Simulation summary

[r2SCAN] Mg3PtAg2 (space group #123): hyperbolic spectral bandwidth Δ(ħω) = 0.00 eV, average interband contribution to Im(ε) in the 800–2500 nm range = 31
[r2SCAN] VMn6Al5 (space group #71): magnetisation μ0M = 1.22 T, spin polarization at the Fermi level = -36 %
[r2SCAN] Sc12CuIn3 (space group #123): ΔHf = -0.25 eV per atom
[r2SCAN] Y6Fe2Sn (space group #71): magnetization M = 0.20 μB/atom
[r2SCAN] KHAs2O6 (space group #14): 4p orbital population per As atom (occupied states) = 1.2, band center ε_4p − E_VBM of occupied As states = -5.13 eV, 2p orbital population per O atom (occupied states) = 5.0, band center ε_2p − E_VBM of occupied O states = -2.39 eV
[r2SCAN] Na3La2US6 (space group C2/m): NN U–S separation = 2.83 Å, NN La–S separation = 2.89 Å, NN Na–S separation = 2.95 Å
[HSE06] CuAs2F8 (space group C2/m): computed minimum direct band gap = 4.35 eV
[r2SCAN] Rb2Cr2O7 (space group #15): effective mass of holes in the b direction = 21 m₀, hole effective mass at 2° from the normal to the ab plane = 21 m₀
[r2SCAN] Zr3PtO (space group #63): reflectance at 450 nm = 53 %, reflectance at 550 nm = 57 %, reflectance at 633 nm = 55 %, reflectance at 650 nm = 56 %
[r2SCAN+rVV10 shifted to the HSE06 gap] Na2SrThSe4 (space group #10): long-wavelength limit of the optical refractive index n∞ = 2.30, electronic part of the relative permittivity (εel) = 5.29, refractive index n (λ = 589 nm) = 2.45, Δn (long-wavelength limit) = 0.119, double refraction for 589 nm light = 0.148, threshold energy for direct absorption of 1 per micrometer = 3.43 eV
[HSE06] C8H12ClN3O3S (space group #4): computed minimum direct band gap = 4.09 eV, computed E_gap with SO coupling = 4.07 eV
[r2SCAN+rVV10] Cd3MnS4 (space group P-43m): conduction-band density-of-states effective mass = 0.22 m₀, 300 K effective density of conduction-band states NC = 2.5e+18 cm⁻³, gap to the next-higher conduction band in the same spin channel = 1.14 eV, effective mass of a hole (m*h) = 0.88 m₀, hole density-of-states effective mass = 3.4 m₀, NV (300 K) = 1.6e+20 cm⁻³